We ran r2SCAN on an In atom (bonded to 6 O; to 5 O without the defect; 2.88 Å from the defect) at interstitial H (charge -1; as a hydroxyl; nearest metals Ga at 2.4 Å, Zn at 2.6 Å, Ga at 2.6 Å, In at 2.7 Å and In at 2.9 Å) in amorphous InGaZnO4 quenched at 3 K/ps (remark: not checked against measurements; a learned potential made the glass; metals trap two of the electrons, and in HSE06 such forms are almost never as stable as charge +1; includes a lasting rearrangement of the glass; without the cell's charged background, about 0.2 eV higher per unit of positive charge; with the core hole its sign may differ) and found that its initial-state In 1s binding energy relative to the average for indium in the defect-free film is 0.19 eV and its ΔEB(In 1s, initial state) with respect to the same site in the defect-free cell is 0.06 eV. We ran B2GP-PLYP-D3(BJ)//ωB97X-D3(BJ) on the CrO2Cl⁺ + Cl + 2e⁻ channel in electron ionization of gaseous CrO2Cl2 (remark: not checked against measurements) and found that its 0 K thermochemical threshold energy is 13.42 eV. When gaseous B(NEt2) (name: (diethylamido)boron) is calculated with ωB97M-V//ωB97X-D3(BJ) (remark: not checked against measurements), the adiabatic ionisation potential (AIP) is 8.02 eV. We ran PBEsol on HSE06 geometries on the (Va_Hf + Va_O) complex in HfO2 in Pca2_1, No. 29 (charge -1, spin 1/2, on the O site with 3 Hf at a mean 2.10 Å, about C1 symmetry, nucleus: Hf with 7 O at 2.06 to 2.25 Å, 3.79 Å from the atom with the most spin) (remark: this charge is never the stable one; the electron may be partly the host's own) and found that its Voronoi spin population of the atom is 0.004 electrons. We ran ωB97X-D3(BJ) on gaseous InF2Br (name: bromodifluoroindium) and found that its ZPVE is 0.117 eV. We ran RPBE//rev-vdW-DF2 on MoOF adsorbed on Mo(110) precovered with 6.2 O per nm² (1.12 nm² cell) (remark: the same calculation in rev-vdW-DF2 missed its lab check on clean surfaces; the layer rearranges into a higher form than its reference, and a lower one may exist) and found that its adsorption energy E_ads (negative = bound) is -3.51 eV and its change in E_ads with respect to the pristine surface (positive = less strongly bound) is 0.87 eV. We ran harmonic transition-state theory on RPBE//rev-vdW-DF2 on the surface reaction NH3_ads + Cl_ads → NH2_ads + HCl_ads on Al-terminated Al3Ti(110) and found that its 300 °C reverse rate constant per site at unit coverages, log10(k/s⁻¹) is 7.7. We ran harmonic transition-state theory on optB88-vdW//rev-vdW-DF2 on RuI* → Ru* + I* on Ru(0001) (remark: the same calculation in rev-vdW-DF2 missed its lab check on barriers; a pose with a barely broken bond is lower; an earlier saddle may be higher) and found that its 200 °C forward rate constant, log10(k/s⁻¹) is 11.8, its 300 °C forward rate constant, log10(k/s⁻¹) is 11.9 and its 400 °C forward rate constant, log10(k/s⁻¹) is 11.9. When the etch step (*CH2)(*O)2SiF + HF(g) + HF(g) → (*CH2)(*O)SiF2 + *OH + HF(g) (HF breaking the Si-O back bond, with a second HF as the proton's relay; CH2 in place of one of the site's O neighbours) on (101) surface of α-cristobalite SiO2 with a single-silanol density of 4.9 nm⁻² (supercell cross-section 1.63 nm²) is calculated with HSE06-D3(BJ)//r²SCAN+rVV10 (remark: not checked against measurements; a better way to the gas may need less), the desorption energy of the gas-phase product is 0.51 eV. We ran rev-vdW-DF2 on AlH(CH3)/θ-CuAl2(001) (Al-terminated) (remark: this method missed its lab check) and found that its ΔE_form with Al(s) and CH4(g) as reference states is 0.00 eV. When the gas-phase dissociative ionization e⁻ + AlHMeCl → AlMeCl + H⁺ + 2 e⁻ is calculated with B2GP-PLYP-D3(BJ)//ωB97X-D3(BJ) (remark: not checked against measurements), the 0 K thermochemical threshold energy is 17.06 eV. When the reaction AlH2Cl* → AlHCl* + H* on Al/Ir-terminated IrAl(110) is calculated with RPBE//rev-vdW-DF2 (remark: this method puts whole depositions too far uphill; a bond is so stretched that an adsorbate may be little more than its pieces), the reaction energy with each species adsorbed separately is -0.25 eV. When the gas-phase reaction ZnCl(OEt) → ZnCl(OH) + C2H4 is calculated with PBE0-D3(BJ) (remark: not checked against measurements), the one-step enthalpic barrier at 298 K is 243.2 kJ/mol and the ΔS‡ (298 K, 1 bar), one step is -3 J/(mol K). When the reaction Cu* + 2 HCl(g) + PMe3(g) → CuCl2(PMe3)(g) + H2(g) at the added Cu atom (originally bonded to 3 Cu) on Cu(111) slab with an adatom (1.37 nm^2 surface supercell) is calculated with RPBE//r²SCAN+rVV10 (remark: not checked against measurements), the overall reaction energy per atom removed is -1.08 eV. When the dissociation of gaseous SiFClBrI⁺ into SiFBrI and Cl⁺ is calculated with ωB97M-V//ωB97X-D3(BJ) (remark: not checked against measurements), the dissociation energy D_0 is 7.71 eV. When gaseous RuI2(CO)4 (name: tetracarbonyldiiodoruthenium) is calculated with ωB97M-V//ωB97X-D3(BJ), the I(5p) character of the hole left by vertical ionisation is 96 % and the hole-orbital RMS radius (vertical ionisation) is 2.1 Å. When BaAg in Pnma, No. 62 (r2SCAN-relaxed structure, b < c < a) is calculated with r2SCAN, the Fermi velocity averaged over the Fermi surface is 3.94 ×10⁵ m/s. When a CuInP2S6 monolayer (CuInP2S6-type) (under +4% biaxial strain, relaxed from a polar initial structure, polarization up) is calculated with r²SCAN+rVV10 (remark: not checked against measurements), the minimum bond length d(In–S) for In in 6-fold coordination is 2.61 Å, the maximum In-S distance for In with 6 neighbors is 2.81 Å and the Cu-S distance (Cu with 3 neighbors) is 2.26 Å. We ran RPBE//rev-vdW-DF2 on Ni(CO)4* → Ni(CO)3* + CO* on Al/Ni-terminated NiAl(110) with 22.4 Ni/nm² preadsorbed (cell cross-section 0.94 nm^2) (remark: the surface itself rearranges; an adsorbed state may be short-lived; it may split as it lands) and found that its transition-state energy relative to the adsorbed reactant is 0.70 eV. When gaseous GaCl(NH2) (name: amidochlorogallium) is calculated with binary-encounter-Bethe (BEB) theory on Hartree-Fock orbitals with an ωB97M-V threshold (remark: not checked against measurements), the ⟨σ_ion v⟩ for Maxwellian electrons at kT_e = 2 eV is 2.7e-16 m³/s, the ⟨σ_ion v⟩ for Maxwellian electrons at kT_e = 3 eV is 2.1e-15 m³/s, the ⟨σ_ion v⟩ for Maxwellian electrons at kT_e = 5 eV is 1.3e-14 m³/s and the ⟨σ_ion v⟩ for Maxwellian electrons at kT_e = 10 eV is 6.3e-14 m³/s. When tetrakis(dimethylamido)hafnium adsorbed on a full inhibitor layer of aniline (bound by aniline + OH* → C6H6N* + H2O; 2.7 per nm²) on amorphous TiO2 with 4.1×10¹⁴ OH/cm² (simulation cell cross-section 1.46 nm²) is calculated with r²SCAN+rVV10 (remark: not checked against measurements; one patch of a glass that a learned potential made), the adsorption energy for molecular (undissociated) adsorption, negative if favorable is -2.31 eV. When a substitutional Zn impurity at a lattice site 4.5 Å beneath the (111) surface of Pd is calculated with r²SCAN+rVV10 on rescaled rev-vdW-DF2 geometries (remark: the same calculation in rev-vdW-DF2 missed its lab check on pure metals), the reaction energy ΔE for host + Zn(s) → Zn-substituted host + Pd(s) is -1.59 eV. We ran PBEsol ΔSCF on r²SCAN+rVV10 geometries on a C atom (bonded to 3 H and N; one of 8 alike) of intact adsorbed Hf(NMe2)4 on bare CoSi2(111), ending in a Si-Co-Si trilayer (coverage 0.91 per nm²) (remark: its lab check passed, but had no case like this) and found that its C 1s binding energy (referenced to the Fermi level, calibrated to one measured line) is 285.40 eV. When the F⁻-promoted hydrolytic rupture of the silicon–silicon bond in a Si(SiH3)F2-SiH3 cluster representing silicon in aqueous medium (3 additional explicit H₂O, etchant at 1 mol L⁻¹, associative reaction path) is calculated with DLPNO-CCSD(T)/CBS//B3LYP-D4 plus ωB97M-V/SMD solvation (remark: this method missed its lab check), the Gibbs free energy of association of the separated reactants into the reactant complex at 25 °C is 29.5 kJ/mol, the ΔG‡(TS1) relative to separated reactants (Si–O formation + 2 H transfers, 25 °C) is 54.1 kJ/mol, the Gibbs free energy of the first intermediate (adduct) relative to the separated reactants at 25 °C is 16.9 kJ/mol, the G_rel of the second TS (Si–Si bond rupture, 25 °C, zero at the isolated reactants) is 68.1 kJ/mol, the ΔG of the second intermediate vs. separated reactants (bond broken, new group bound to the center, 25 °C) is 53.5 kJ/mol and the relative free energy of the product complex (PC) at 25 °C, with the sum of the isolated reactants set to zero is -97.2 kJ/mol. When AlH2(CH2CHCH2)* dissociation to AlH(CH2CHCH2)* + H* on the CoAl(110) surface exposing both Al and Co is calculated with harmonic transition-state theory on RPBE//rev-vdW-DF2, the 200 °C forward rate constant, log10(k/s⁻¹) is 9.1, the 300 °C forward rate constant, log10(k/s⁻¹) is 9.5, the 400 °C forward rate constant, log10(k/s⁻¹) is 9.7, the 300 °C reverse rate constant per site at unit coverages, log10(k/s⁻¹) is 13.1 and the log10 of the fraction of gas-phase collisions with the surface that lead to reaction at 300 °C is 0.0. We ran ωB97X-D3(BJ) on the gas-phase protolysis SiH(CH3)3 + HCl → SiCl(CH3)3 + H2 and found that its Si-Cl distance (new bond, first product) is 2.08 Å, its Mayer bond order of the first product's new silicon–chlorine bond is 1.09, its Hirshfeld charge q(Si) in the first product is 0.39 e, its internuclear distance R(H–H) of the bond created in the second product is 0.76 Å and its MBO(H–H) for the new bond in product 2 is 1.00. We ran HSE06 on Au_Al in α-Al2O3 in R-3c, No. 167 (remark: this charge state isn't settled) and found that its closest gold–oxygen distance, charge state +2 is 1.96 Å, its magnitude of the Au displacement from its lattice site for defect charge +2 is 0.09 Å, its closest gold–oxygen distance, charge state +1 is 1.97 Å, its magnitude of the Au displacement from its lattice site for defect charge +1 is 0.03 Å, its closest gold–oxygen distance, charge state 0 is 2.05 Å and its magnitude of the Au displacement from its lattice site for defect charge 0 is 0.06 Å. We ran transition-state theory on rev-vdW-DF2//r²SCAN+rVV10 on the reaction Cl* + SiH3Me → H* + SiH2MeCl (SiH3Me = methylsilane) on Si(100)-(2×1), with one Cl on each dimer atom (1.18 nm² cell, gas at 10 Pa) (remark: this method missed its lab check on sticking probabilities) and found that its Arrhenius activation energy Ea with the adsorbed state as initial state, T = 250 °C is 1.38 eV, its log10 k_fwd (k_fwd in s⁻¹, adsorbed reactant) at 250 °C is -2.5, its log10 of the reverse rate constant in s⁻¹ at 250 °C is 0.3 and its log10 of the reactive sticking probability at 250 °C is -16.2. When a Ga atom (bonded to 5 O; 2.98 Å from the defect) at interstitial H (charge -1; as a hydroxyl; nearest metals Zn at 2.5 Å, In at 2.5 Å, Zn at 2.6 Å, Zn at 2.6 Å and In at 2.7 Å) in amorphous 1:1:4 indium-gallium-zinc oxide is calculated with HSE06 on r²SCAN geometries (remark: such values missed their lab check; a learned potential made the glass; it may ionize in a larger cell; metals trap two of the electrons, and in HSE06 such forms are almost never as stable as charge +1; includes a lasting rearrangement of the glass; the sign means little, as η is near 1), the NQCC C_Q for Ga-71 is -22.1 MHz. When [GeCl3(OH)2]− in water (trigonal bipyramidal, spin multiplicity 1) is calculated with ωB97M-V/SMD//B3LYP-D4 with 12 explicit outer waters, the total IAO charge of the explicit outer hydration shell is -0.14 e. We ran r²SCAN+rVV10 on a rearranged form of bare β-Ga2O3(010), after replacing 7.3 O per nm² by 2 Cl each (1.37 nm² cell) (remark: a rebuilt layer, which a real surface needn't reach; from a provisional projection) and found that its mean Cl-Ga ICOHP for added Cl bonded to 2 Ga is -4.41 eV and its mean BO(Cl–Ga) by ICOBI, added Cl bonded to 2 Ga is 0.54. We ran TASK on LuRu3B2 in P6/mmm, No. 191 (remark: not checked against measurements; the lattice has imaginary phonons at 295 K in one or more functionals) and found that its spin-summed Fermi surface area is 27.8 Å⁻², its Fermi velocity averaged over the Fermi surface is 4.95 ×10⁵ m/s and its density of states at the Fermi level is 0.556 states/(eV atom).